Computed values

When an O atom (bonded to 2 In and 2 Ga; 3.97 Å from the defect) at interstitial H (charge -1; as H on metal; nearest metals Ga at 1.6 Å, Ga at 2.0 Å, Ga at 2.8 Å, In at 3.2 Å and In at 3.2 Å) in amorphous oxide of In and Ga in the atomic ratio 1:1 is calculated with r2SCAN (remark: such values missed their lab check; a learned potential made the glass; usually not the lowest form at this charge), the quadrupole coupling C_Q of ¹⁷O is 3.74 MHz and the field-gradient asymmetry η is 0.29.
We ran LAK on r2SCAN geometries on an O atom (bonded to 4 In at 2.11 to 2.35 Å) in amorphous InGaZnO$_4$ (a-InGaZnO$_4$) (defect-free, melt-quenched sample 8) (remark: such values missed their lab check; a learned potential made the glass) and found that its quadrupole coupling C_Q of ¹⁷O is 2.47 MHz.